HSE06 gives V₂MoSe₆ (space group P6̄m2, hexagonal) (uniaxial [112̄0] strain of -1%) a computed VBM–CBM gap of 0.5 eV.